PBE gives scandium nitride (ScN) (R-3m) (under +2% of biaxial strain in the (111) plane) a unit cell dimension a of 3.259 Å and a lattice constant c of 7.741 Å.